Simulation summary

Q: What does r²SCAN give for Na2BaHgF8 (space group No. 10)?
A: The hole mass 3° off the c-axis is 1.1 m₀ and the hole effective mass at 3° from the normal to the bc plane is 19 m₀.

Q: What does r²SCAN give for Sc4MgPdGa2 (space group R-3m)?
A: The compression modulus is 83 GPa.

Task: estimate the r²SCAN result for HfZrAsP (space group No. 186).
Answer: magnitude of CQ(Zr) 12.0 MHz, highest Zr NQR frequency 3.59 MHz, principal component of the electric field gradient at the arsenic site -0.61 ×10²¹ V/m², ηQ(As) 0.00, magnitude of CQ(As) 4.58 MHz and highest As NQR frequency 2.29 MHz

Task: estimate the r²SCAN+rVV10 result for Pd2RhTe6 (space group No. 12).
Answer: reflectance at a wavelength of 450 nm 56 %, reflectance at a wavelength of 550 nm 55 %, reflectance at a wavelength of 633 nm 54 % and reflectance at a wavelength of 650 nm 54 %

Task: estimate the r²SCAN result for Y4RhAl3 (space group No. 25).
Answer: average net Bader charge per Y atom 1.47 e, average net Bader charge per Rh atom -2.59 e and average net Bader charge per Al atom -1.10 e

Q: What does r²SCAN+rVV10 give for C17H14O3 (space group No. 36)?
A: The average QTAIM atomic volume of C is 9.4 Å³, the average QTAIM atomic volume of H is 6.2 Å³ and the average QTAIM atomic volume of O is 17.2 Å³.

Task: estimate the r²SCAN result for Hf3TiCu2 (space group No. 99).
Answer: formation energy from the elements -0.13 eV atom⁻¹

Task: estimate the r²SCAN result for Y2MgAu3Al4 (space group No. 115).
Answer: bandwidth of hyperbolic dispersion 0.00 eV and mean imaginary part of the interband dielectric function from 800 to 2500 nm 26